Calculated properties

crystal & space group & case & functional & energy difference ΔE with respect to the unstrained lattice [meV atom⁻¹] & avg. in-plane stress (+ = tension) [GPa] \\
\hline
KI & Pm-3m & +0.8% biaxial strain in the (110) plane & DFT (LDA) & 0.445 & 0.245 \\